Simulation summary

1. Ni2Cu [C2/c], (001) surface, 10.1 Å film: HSEsol (remark: doubtful: it includes the strain energy of another functional's geometry) E_surf 1.41 J/m2
2. monoclinic Zn₅SSe₂Te₂ [#8], (010) slab, 6.1 Å film: r2SCAN meta-GGA E_surf 0.38 J/m2
3. orthorhombic Sc₆IrAg₅ [#65], (010) slab, 21.4 Å film: GGA-PBEsol E_surf 1.26 J/m2
4. tetragonal Fe₅Pt₂Pd₂Ni [#99], (110) slab, 5.6 Å film: GGA-PBEsol E_surf 2.37 J/m2
5. monoclinic potassium hexabromoiridate(IV) (K₂IrBr₆) [#12], (001) slab, 17.8 Å film: r²SCAN+rVV10 (remark: doubtful: it includes the strain energy of another functional's geometry) E_surf 0.17 J/m2
6. NbRh [Pmma], (100) surface, 13.6 Å film: PET-MAD-S 1.6 (machine-learned potential) E_surf 2.24 J/m2
7. rhombohedral YHfN₂ [#166], (112̄0) slab, 8.2 Å film: HSE06 hybrid DFT (remark: doubtful: it includes the strain energy of another functional's geometry) E_surf 2.66 J/m2
8. TaMoN [P4/nmm], (101) surface, 5.7 Å film: r2SCAN meta-GGA E_surf 3.48 J/m2